Calculated properties

α-quartz SiO2(10-10) with 7.6 × 10¹⁴ vicinal silanols cm⁻², etch step (*O)2SiF2 + HCl(g) → (*O)SiClF2 + *OH (HCl breaking the Si-O back bond; once the site has reacted with 1 HF), 1.31 nm² supercell by transition-state theory on r2SCAN+rVV10 (remark: this method missed its lab check on barriers) -> log10 of the rate of passage through the TS in s⁻¹ per free site from the gas-phase reactant at 1 Torr and 25 °C -17.4, log10 of the rate of passage through the TS in s⁻¹ per free site from the gas-phase reactant at 1 Torr and 250 °C -9.1, log10 of the rate of passage through the TS in s⁻¹ per free site from the gas-phase reactant at 1 Torr and 600 °C -4.6, decadic logarithm of the barrier-crossing rate constant in s⁻¹ from the adsorbed state at 25 °C -13.6, decadic logarithm of the barrier-crossing rate constant in s⁻¹ from the adsorbed state at 250 °C -2.8, decadic logarithm of the barrier-crossing rate constant in s⁻¹ from the adsorbed state at 600 °C 3.0
fluorine-passivated Ge(100)-2×1 surface with one fluorine atom on each dimer atom, etch step F2(g) → F (on a further Ge and a further Ge) + F (on the site's neighbour Ge), with the surface's Ge-Ge parted (the first reaction of F2 near the Ge-Ge back bond of (*Ge)2(*GeF)GeF), 1.28 nm² supercell by transition-state theory on rev-vdW-DF2//r2SCAN+rVV10 (remark: r2SCAN+rVV10 missed its lab check on barriers; another bond may react more easily) -> log10 of the rate of passage through the TS in s⁻¹ per free site from the gas-phase reactant at 1 Torr and 250 °C 4.6, log10 of the rate of passage through the TS in s⁻¹ per free site from the gas-phase reactant at 1 Torr and 600 °C 4.2
Si(110), with one H on each top Si atom, etch step (*Si)(*SiH)2Si(OH) + HF(g) → (*SiH)2SiF(OH) + *SiH (HF breaking the Si-Si back bond), 1.25 nm² cell by transition-state theory on HSE06-D3(BJ)//r2SCAN+rVV10 with a CCSD(T) cluster correction (remark: r2SCAN+rVV10 missed its lab check on barriers) -> log10 of the rate of passage through the TS in s⁻¹ per free site from the gas-phase reactant at 1 Torr and 25 °C -27.9, log10 of the rate of passage through the TS in s⁻¹ per free site from the gas-phase reactant at 1 Torr and 250 °C -14.5, log10 of the rate of passage through the TS in s⁻¹ per free site from the gas-phase reactant at 1 Torr and 600 °C -7.3, decadic logarithm of the barrier-crossing rate constant in s⁻¹ from the adsorbed state at 25 °C -24.3, decadic logarithm of the barrier-crossing rate constant in s⁻¹ from the adsorbed state at 250 °C -8.4, decadic logarithm of the barrier-crossing rate constant in s⁻¹ from the adsorbed state at 600 °C 0.0